{"formula": "Y6Bi5Sb", "sg": "C2/m", "xc": "r²SCAN+rVV10", "elastic constant C44 [GPa]": 52.0, "elastic constant C55 [GPa]": 51.8, "elastic constant C66 [GPa]": 38.6, "elastic constant C15 [GPa]": -18.7, "elastic constant C25 [GPa]": 18.8, "elastic constant C35 [GPa]": 0.1}